First-principles data

formula  system  method  result
the first transition state in the aqueous cleavage of the Si-O bond of SiF3-OSn(OH)3 (a cluster model of a silicate of Sn) by F⁻  3 further explicit waters, etchant at 1 mol/L, associative path; at this point: Si-F forms  ωB97M-V/SMD//B3LYP-D4  Si-O Wiberg bond order (bond to the leaving group) 0.88; IAO atomic charge at the Si centre 2.04 e; leaving O atom charge (IAO) -1.05 e; Wiberg index of the developing Si···F bond 0.19
first transition state in the aqueous cleavage of the Si-O bond of Si(OH)F2-OSi(OH)3 (a cluster model of SiO2) by HF with HCl  3 further explicit waters, etchant at 1 mol/L, its parts already together, associative path; at this point: Si-F forms  ωB97M-V/SMD//B3LYP-D4  Si-O Wiberg bond order (bond to the leaving group) 0.72; IAO atomic charge at the Si centre 2.05 e; leaving O atom charge (IAO) -1.02 e; Wiberg index of the developing Si···F bond 0.19
the intermediate in the aqueous cleavage of the Si-O bond of Si(OH)2F-OSi(OH)3 (a cluster model of SiO2) by acid hydrolysis with H3O⁺  no further explicit waters, etchant at 1 mol/L, associative path; at this point: adduct  ωB97M-V/SMD//B3LYP-D4  Si-O Wiberg bond order (bond to the leaving group) 0.40; IAO atomic charge at the Si centre 1.98 e; leaving O atom charge (IAO) -0.81 e
the third intermediate in the aqueous cleavage of the Si-O bond of Si-OH at a corner of the cage Si4O6, whose other corners bear H (a cluster model of SiO2) by water (helped by H3PO4)  3 further explicit waters, etchant at 1 mol/L, associative path; at this point: adduct  ωB97M-V/SMD//B3LYP-D4  Si-O Wiberg bond order (bond to the leaving group) 0.43; IAO atomic charge at the Si centre 1.87 e; leaving O atom charge (IAO) -0.71 e
the second transition state in the aqueous cleavage of the Si-O bond of Si(CH2OH)(OH)2-OSiH3 (a cluster model of a low-k film or a silane's monolayer) by OH⁻  3 further explicit waters, etchant at 1 mol/L, associative path; at this point: Si-O breaks  ωB97M-V/SMD//B3LYP-D4  Si-O Wiberg bond order (bond to the leaving group) 0.19; IAO atomic charge at the Si centre 1.78 e; leaving O atom charge (IAO) -1.04 e
aqueous Si(CH3)2-O in the ring Si(CH3)2O(SiH2O)  bond at the dash intact, prior to any attack  ωB97M-V/SMD//B3LYP-D4  Si-O Wiberg bond order (bond to the leaving group) 0.67; IAO atomic charge at the Si centre 1.71 e; leaving O atom charge (IAO) -1.05 e; orbital energy of the HOMO -10.425 eV; ε_LUMO (orbital may be diffuse) 1.013 eV
intermediate in the aqueous cleavage of the Si-O bond of Si(OH)3-OSi(NH2)3 (a cluster model of silicon oxynitride) by HF  3 further explicit waters, etchant at 1 mol/L, associative path; at this point: adduct  ωB97M-V/SMD//B3LYP-D4  Si-O Wiberg bond order (bond to the leaving group) 0.55; IAO atomic charge at the Si centre 1.91 e; leaving O atom charge (IAO) -1.03 e; Si-F Wiberg bond order (new bond) 0.47
first intermediate in the aqueous cleavage of the Si-O bond of Si(OH)3-OH by HF  6 further explicit waters, etchant at 1 mol/L, associative path; at this point: adduct  ωB97M-V/SMD//B3LYP-D4  Si-O Wiberg bond order (bond to the leaving group) 0.68; IAO atomic charge at the Si centre 1.91 e; leaving O atom charge (IAO) -0.88 e; Si-F Wiberg bond order (new bond) 0.43
third transition state in the aqueous cleavage of the Si-O bond of SiF3-OAl(OH)3⁻ (a cluster model of a silicate of Al) by water (helped by H3PO4)  3 further explicit waters, etchant at 1 mol/L, associative path; at this point: Si-O forms  ωB97M-V/SMD//B3LYP-D4  Si-O Wiberg bond order (bond to the leaving group) 0.50; IAO atomic charge at the Si centre 2.01 e; leaving O atom charge (IAO) -0.87 e; Wiberg index of the developing Si···O bond 0.06
first TS in the Si-O bond-breaking reaction of HF2⁻(aq) with the SiO2 model cluster Si(OH)2F-OSiH3  4 further explicit waters, etchant at 1 mol/L, associative path; at this point: Si-F forms  ωB97M-V/SMD//B3LYP-D4  Si-O Wiberg bond order (bond to the leaving group) 0.71; IAO atomic charge at the Si centre 1.96 e; leaving O atom charge (IAO) -1.02 e; Wiberg index of the developing Si···F bond 0.17
the first intermediate in the aqueous cleavage of the Si-O bond of Si(OSiH3)F2-OSiH3 (a cluster model of SiO2) by H3PO4  6 further explicit waters, etchant at 1 mol/L, associative path; at this point: adduct  ωB97M-V/SMD//B3LYP-D4  Si-O Wiberg bond order (bond to the leaving group) 0.64; IAO atomic charge at the Si centre 1.94 e; leaving O atom charge (IAO) -0.99 e
the first intermediate in the aqueous cleavage of the Si-O bond of Si(CH3)F2-OSiH3 (a cluster model of a low-k organosilicate) by acid hydrolysis with H3O⁺  3 further explicit waters, etchant at 1 mol/L, associative path; at this point: adduct  ωB97M-V/SMD//B3LYP-D4  Si-O Wiberg bond order (bond to the leaving group) 0.67; IAO atomic charge at the Si centre 1.89 e; leaving O atom charge (IAO) -0.98 e